Calculated properties

* FeCoP in Pnma: r²SCAN rms atomic displacement of iron per Cartesian direction at 0 K 0.040 Å, rms atomic displacement of cobalt per Cartesian direction at 0 K 0.036 Å, rms atomic displacement of phosphorus per Cartesian direction at 0 K 0.042 Å
* V3B2 in P4/mbm, No. 127: r²SCAN rms atomic displacement of vanadium per Cartesian direction at 0 K 0.034 Å, rms atomic displacement of boron per Cartesian direction at 0 K 0.053 Å
* AlRuO4 in P21/c, No. 14: r²SCAN rms atomic displacement of aluminum per Cartesian direction at 0 K 0.044 Å, rms atomic displacement of ruthenium per Cartesian direction at 0 K 0.028 Å, rms atomic displacement of oxygen per Cartesian direction at 0 K 0.050 Å
* YAlO3 in Pnma: r²SCAN rms atomic displacement of yttrium per Cartesian direction at 0 K 0.034 Å, rms atomic displacement of aluminum per Cartesian direction at 0 K 0.041 Å, rms atomic displacement of oxygen per Cartesian direction at 0 K 0.051 Å
* CrVO5 in Pnma, No. 62: r2SCAN+U rms atomic displacement of chromium per Cartesian direction at 0 K 0.039 Å, rms atomic displacement of vanadium per Cartesian direction at 0 K 0.041 Å, rms atomic displacement of oxygen per Cartesian direction at 0 K 0.064 Å
* SnB4S7 in Pmn21: r²SCAN rms atomic displacement of tin per Cartesian direction at 0 K 0.043 Å, rms atomic displacement of boron per Cartesian direction at 0 K 0.057 Å, rms atomic displacement of sulfur per Cartesian direction at 0 K 0.046 Å
* K2Co3V2O8(OH)2 in C2/m, No. 12: r2SCAN+U rms atomic displacement of potassium per Cartesian direction at 0 K 0.060 Å, rms atomic displacement of cobalt per Cartesian direction at 0 K 0.043 Å, rms atomic displacement of vanadium per Cartesian direction at 0 K 0.039 Å, rms atomic displacement of oxygen per Cartesian direction at 0 K 0.060 Å, rms atomic displacement of hydrogen per Cartesian direction at 0 K 0.129 Å
* CuTiO3 in P-1: r²SCAN rms atomic displacement of copper per Cartesian direction at 0 K 0.041 Å, rms atomic displacement of titanium per Cartesian direction at 0 K 0.040 Å, rms atomic displacement of oxygen per Cartesian direction at 0 K 0.055 Å
* Ag4TiTe4 in I-42m: r2SCAN+rVV10 rms atomic displacement of silver per Cartesian direction at 0 K 0.052 Å, rms atomic displacement of titanium per Cartesian direction at 0 K 0.045 Å, rms atomic displacement of tellurium per Cartesian direction at 0 K 0.044 Å
* YAu2Si2 in I4/mmm, No. 139: r²SCAN rms atomic displacement of yttrium per Cartesian direction at 0 K 0.042 Å, rms atomic displacement of gold per Cartesian direction at 0 K 0.037 Å, rms atomic displacement of silicon per Cartesian direction at 0 K 0.050 Å
* NaNd(SO4)2 in P-1, No. 2: r²SCAN rms atomic displacement of sodium per Cartesian direction at 0 K 0.075 Å, rms atomic displacement of neodymium per Cartesian direction at 0 K 0.033 Å, rms atomic displacement of sulfur per Cartesian direction at 0 K 0.042 Å, rms atomic displacement of oxygen per Cartesian direction at 0 K 0.063 Å
* Sr3Y2Ge3O12 in Ia-3d, No. 230: r²SCAN rms atomic displacement of strontium per Cartesian direction at 0 K 0.039 Å, rms atomic displacement of yttrium per Cartesian direction at 0 K 0.035 Å, rms atomic displacement of germanium per Cartesian direction at 0 K 0.035 Å, rms atomic displacement of oxygen per Cartesian direction at 0 K 0.056 Å
* Bi2CoMnO6 in C2/c, No. 15: r2SCAN+U rms atomic displacement of bismuth per Cartesian direction at 0 K 0.032 Å, rms atomic displacement of cobalt per Cartesian direction at 0 K 0.040 Å, rms atomic displacement of manganese per Cartesian direction at 0 K 0.035 Å, rms atomic displacement of oxygen per Cartesian direction at 0 K 0.058 Å
* Ba2InMoO6 in I4/mmm, No. 139: r2SCAN+U rms atomic displacement of barium per Cartesian direction at 0 K 0.036 Å, rms atomic displacement of indium per Cartesian direction at 0 K 0.030 Å, rms atomic displacement of molybdenum per Cartesian direction at 0 K 0.030 Å, rms atomic displacement of oxygen per Cartesian direction at 0 K 0.062 Å
* TbNiGa2 in Cmcm, No. 63: r²SCAN rms atomic displacement of terbium per Cartesian direction at 0 K 0.034 Å, rms atomic displacement of nickel per Cartesian direction at 0 K 0.043 Å, rms atomic displacement of gallium per Cartesian direction at 0 K 0.043 Å
* K2Se2O7 in C2/c, No. 15: r²SCAN rms atomic displacement of potassium per Cartesian direction at 0 K 0.065 Å, rms atomic displacement of selenium per Cartesian direction at 0 K 0.044 Å, rms atomic displacement of oxygen per Cartesian direction at 0 K 0.074 Å